DFT results

We ran HSE on the complex formed by Ga on the Mg site and Ti on the Mg site in MgO (charge 0, spin 1/2, about C2v symmetry, nucleus: Ti with 6 O at 2.05 to 2.34 Å, part of the defect and with the most spin) (remark: transition-metal guests' couplings missed their lab check; this charge is never the stable one; the orbital term is left out, and may be large) and found that its A_dip(⁴⁷Ti) (A∥ = A_iso + 2A_dip) is 15.3 MHz.
We ran r2SCAN on HSE06 geometries on O on N's site next to Ti on Al's site in wurtzite AlN (P63mc) (charge +1, spin 1/2, about Cs symmetry, nucleus: Ti with 3 N at 1.94 to 2.07 Å and 1 O at 2.10 Å, part of the defect and with the most spin) (remark: transition-metal guests' couplings missed their lab check; the orbital term is left out, and may be large; in a test radical the isotropic part was over 25% off the all-electron value) and found that its A_dip(⁴⁷Ti) (A∥ = A_iso + 2A_dip) is 14.7 MHz.
When the Ti interstitial in Ge (at the measured lattice, charge +1, spin 3/2, about Td symmetry, nucleus: Ti with 10 Ge at 2.57 to 2.88 Å, part of the defect and with the most spin) is calculated with PBEsol on HSE06 geometries (remark: transition-metal guests' couplings missed their lab check; the orbital term is left out, and may be large), the A_dip(⁴⁷Ti) (A∥ = A_iso + 2A_dip) is 0.00 MHz.
When the complex formed by antisite Si on the N sublattice and Ti on the Si site in beta-N4Si3 (P63/m) (charge +2, spin 3/2, on the N site with 3 Si at a mean 1.74 Å, about Cs symmetry, nucleus: Ti with 5 N at 2.34 to 2.75 Å and 3 Si at 2.56 to 2.66 Å, part of the defect and with the most spin) is calculated with PBEsol on HSE06 geometries (remark: transition-metal guests' couplings missed their lab check; the ground state is unsure; the orbital term is left out, and may be large), the A_dip(⁴⁷Ti) (A∥ = A_iso + 2A_dip) is 0.74 MHz.
We ran HSE on F on O's site next to Ti on Ga's site in β-Ga2O3 (C2/m) (charge +1, spin 1/2, on the O site with 3 Ga at a mean 1.91 Å and the Ga site with 6 O at a mean 2.00 Å, about C1 symmetry, nucleus: Ti with 5 O at 1.95 to 2.14 Å and 1 F at 2.14 Å, part of the defect and with the most spin) (remark: transition-metal guests' couplings missed their lab check; the orbital term is left out, and may be large) and found that its A_dip(⁴⁷Ti) (A∥ = A_iso + 2A_dip) is 17.8 MHz.